Computed values

[r2SCAN] AcOH in F-43m: calculated width of the largest electronic gap close to EF = 4.138 eV, calculated energy separation between the highest filled and lowest empty states = 4.138 eV
[HISS] silver(I) selenide (Ag2Se) in Pnma, orthorhombic, (001) slab, 13.8 Å thick: valence band maximum below the vacuum level = 5.9 eV